DFT results

formula & system & theory & remark & optical permittivity along a & optical permittivity along b & optical permittivity along c \\
\hline
BaTiO$_3$ (perovskite, 8 f.u. cell, 2 Na in place of Ba, 2 Nb in place of Ti) & stress-free SQS, one configuration, sp. gr. Cm, pseudocubic c ≥ b ≥ a & LDA & the same calculation in PBEsol on the r2SCAN+rVV10 structure missed its lab check & 6.17 & 6.17 & 5.78 \\